Computed values

Q: What does r2SCAN ΔSCF on HSE06 geometries give for an O atom (bonded to 3 Al at 1.75 to 1.87 Å; 2.9 Å from the defect's centre; 2.8 Å into the amorphous Al2O3 from the interface) at an O vacancy (charge +2; 0.8 Å into the amorphous Al2O3 from the interface) in a stack of Al2O3 film on a cation-terminated (001) In0.5Ga0.5As substrate (remark: atoms' shifts narrowly missed their lab check; one small model of the interface; the alloy is an ordered stand-in; atoms move off their sites)?
A: The O 1s chemical shift relative to the same atom in the absence of the defect is 0.98 eV.

Task: estimate the PBEsol ΔSCF on r2SCAN+rVV10 geometries result for an O atom (in C5H7O2; bonded to C, and to Ga of the surface; accepting an H bond from O) of reacted acetylacetone (enol) (split into C5H7O2 (on Ga) and H (on O)) on (010)-oriented β-Ga2O3 with a hydroxylated surface (terminal OH: 5.8 × 10¹⁴ cm⁻², bridging OH: 5.8 × 10¹⁴ cm⁻²) (0.73 nm⁻² coverage) (remark: not checked against measurements; other products may be lower).
Answer: ΔBE(O 1s) relative to gas-phase acacH (O bonded to C) -0.71 eV

Task: estimate the r2SCAN ΔSCF result for an O atom (neighbours Ga at 1.85 Å (which has 4 O), In at 2.12 Å (5 O), In at 2.14 Å (7 O)) in amorphous indium gallium oxide with an atomic In:Ga ratio of 3:1 (quenched sample no. 5, free of defects) (remark: not checked against measurements; a learned potential made the glass).
Answer: E_B(O 1s) − ⟨E_B(O 1s, defect-free film)⟩ 0.02 eV

Task: estimate the r2SCAN ΔSCF on HSE06 geometries result for an O atom (bonded to 1 H at 1.01 Å, 1 Zn at 1.99 Å and 2 In at 2.21 to 2.29 Å; bonded to the added H; 4.0 Å into the amorphous In3GaZn2O8 from the interface) at interstitial H (charge +1; 3.2 Å into the amorphous In3GaZn2O8 from the interface) in a stack of a-HfO2-coated a-In3GaZn2O8 (remark: atoms' shifts narrowly missed their lab check; one small model of the interface).
Answer: O 1s CLS vs. mean BE inside defect-free a-In3GaZn2O8 1.30 eV

Q: What does HSE06 ΔSCF on r2SCAN geometries give for a hydroxyl's O at interstitial H (charge +1) in amorphous indium gallium zinc oxide with an atomic ratio of In:Ga:Zn = 4:1:1 (remark: a learned potential made the glass; without the cell's charged background, about 0.2 eV higher per unit of positive charge; some sites aren't minima in HSE06; some sites include a lasting rearrangement of the glass)?
A: The mean O 1s core-level binding-energy shift over 30 sites (relative to the O mean in the defect-free film) is 1.57 eV, the XPS binding-energy shift of O 1s from the oxygen average in the defect-free film (lowest value among 30 sites) is 0.79 eV, the XPS binding-energy shift of O 1s from the oxygen average in the defect-free film (highest value among 30 sites) is 2.39 eV, the mean shift in O 1s core-electron binding energy (ΔCEBE) across the 4 sites whose first coordination shell is 2 In, measured from the O average in the defect-free film is 1.06 eV, the average O 1s binding energy of the 4 sites bonded to 2 In and 1 Ga minus the average for O in the defect-free film is 1.65 eV and the average O 1s binding energy of the 6 sites bonded to 2 In and 1 Zn minus the average for O in the defect-free film is 1.62 eV.

Task: estimate the HSE06 ΔSCF on r2SCAN geometries result for an O atom (neighbours Ga at 1.84 Å (which has 4 O), Ga at 1.92 Å (4 O), Ga at 1.93 Å (4 O); 2.0 Å from the defect) at an O vacancy holding one H (charge +1; as H on metal; the missing O was bonded to 3 Ga; nearest metals Ga at 1.9 Å, Ga at 2.0 Å, Ga at 2.3 Å, Ga at 3.4 Å and Ga at 3.4 Å) in amorphous gallium zinc oxide with an atomic Ga:Zn ratio of 5:1 (remark: not checked against measurements; a learned potential made the glass; without the cell's charged background, about 0.2 eV higher per unit of positive charge).
Answer: E_B(O 1s) − ⟨E_B(O 1s, defect-free film)⟩ 0.59 eV

Task: estimate the LAK ΔSCF on r2SCAN geometries result for an O atom (neighbours Ga at 1.88 Å (which has 5 O), Ga at 1.92 Å (5 O), Ga at 1.92 Å (5 O)) in amorphous indium gallium oxide with an atomic In:Ga ratio of 1:5 (quenched sample no. 7, free of defects) (remark: not checked against measurements; a learned potential made the glass).
Answer: E_B(O 1s) − ⟨E_B(O 1s, defect-free film)⟩ -0.36 eV

Q: What does HSE06 ΔSCF give for an O atom (bonded to 2 Al at 1.76 Å and 1 Ga at 2.27 Å; 2.1 Å from the defect's centre; 0.9 Å into the amorphous Al2O3 from the interface) at an O vacancy (charge +2; 1.0 Å into the amorphous Al2O3 from the interface) in a stack of amorphous Al2O3 film on a β-Ga2O3(-201) substrate (remark: atoms' shifts narrowly missed their lab check; one small model of the interface; the glass has partly ordered)?
A: The O 1s chemical shift relative to the same atom in the absence of the defect is 0.81 eV.